SnGeO4 in Cmmm, (010)-oriented surface, 6.6 Å thick layer / DFT-LDA (remark: doubtful: it includes the strain energy of another functional's geometry) / surface energy: 1.23 J/m2
ZrTa2Ga9 in C2/m, (100) surface, 20.7 Å film / SevenNet-0 (machine-learned potential) / surface energy: 0.87 J/m2
BaSi2 in P6/mmm, (11-20) surface, 4.1 Å film / r2SCAN meta-GGA (remark: doubtful: it includes the strain energy of another functional's geometry) / surface energy: 0.53 J/m2
FeB-type hafnium monosilicide in Pnma, (001)-oriented surface, 15.6 Å thick layer / r2SCAN meta-GGA (remark: doubtful: it includes the strain energy of another functional's geometry) / surface energy: 2.51 J/m2
TiPdGe in P-62m, (10-10)-oriented surface, 3.8 Å thick layer / DFT (PBE) / surface energy: 1.59 J/m2
TiNbSi2 in Cmmm, (010) surface, 6.7 Å film / DFT-LDA (remark: doubtful: it includes the strain energy of another functional's geometry) / surface energy: 1.58 J/m2
In2AsSb in R3m, (11-20) surface, 6.7 Å film / PET-OMat-S (machine-learned potential) / surface energy: 0.39 J/m2
bcc indium, (111)-oriented surface, 15.1 Å thick layer / DFT (PBEsol) (remark: doubtful) / surface energy: 0.40 J/m2; vs experiment: In (I4/mmm): mean surface energy 0.63 J/m² (generally measured just below melting point)